{"formula": "Ga8Cu4Ca", "sg": "I4/mmm", "xc": "DFT-r2SCAN", "plasma frequency [eV]": 5.45, "square root of the mean-square Fermi velocity [×10⁵ m/s]": 8.38, "ρλ [×10⁻¹⁶ Ω m²]": 14.8, "minimum unscreened plasma frequency [eV]": 5.37, "largest intraband plasma frequency [eV]": 5.62, "product of bulk resistivity and mean free path (ρ_0λ) along the optimal axis [×10⁻¹⁶ Ω m²]": 13.8}